{"compound": "InGaZnO4 in the amorphous state", "system": "O atom (bonded to 2 In, 1 Ga and 1 Zn; 2.95 Å from the defect) at interstitial H (charge -1; as H on metal; nearest metals Zn at 1.6 Å, Zn at 1.8 Å, Ga at 2.6 Å, Zn at 2.7 Å and In at 3.2 Å)", "method": "LAK on r2SCAN geometries", "remark": "such values missed their lab check; a learned potential made the glass; usually not the lowest form at this charge", "quadrupole coupling C_Q of ¹⁷O [MHz]": 1.74}